Q: What does DFT-PBEsol give for AlNi2NaO6 (C2/m, No. 12)?
A: The ρ_calc is 3.83 g/cm3.

Task: estimate the rev-vdW-DF2 result for Pt3Br2Cl4 (Immm, No. 71).
Answer: ρ_calc 6.65 g/cm3 and decomposition energy ΔEd (compound minus competing phases) 72 meV per atom

Q: What does DFT-r2SCAN give for HgY2S4 (Fd-3m, No. 227)?
A: The ρ_calc is 4.70 g/cm3, the decomposition energy ΔEd (compound minus competing phases) is 16 meV per atom and the E_coh is 4.70 eV per atom.

Task: estimate the DFT-r2SCAN result for LiAs3Se5 (P-1, No. 2).
Answer: ρ_calc 4.58 g/cm3, decomposition energy ΔEd (compound minus competing phases) 48 meV per atom and E_coh 2.85 eV per atom

Task: estimate the DFT-PBEsol result for Pd2CoAc6 (P-62m, No. 189).
Answer: ρ_calc 10.09 g/cm3 and density of states at the Fermi energy 0.96 per eV per atom

Task: estimate the DFT-r2SCAN result for Na2FeS2O8 (C2, No. 5).
Answer: ρ_calc 3.04 g/cm3, decomposition energy ΔEd (compound minus competing phases) 66 meV per atom and E_coh 4.42 eV per atom

Experiment gives AgSbTe2 (Fm-3m) a density of 7.12 g/cm³ (composition may be Ag19Sb29Te52).
Task: estimate the DFT-HSE06 result for rhombohedral silver antimony telluride.
Answer: ρ_calc 7.11 g/cm3 and decomposition energy ΔEd (compound minus competing phases) 28 meV per atom

Task: estimate the DFT-r2SCAN result for Ti4MnGa3 (I4/mcm) (no spin).
Answer: ρ_calc 6.28 g/cm3, E_coh 4.16 eV per atom and density of states at the Fermi energy 1.085 per eV per atom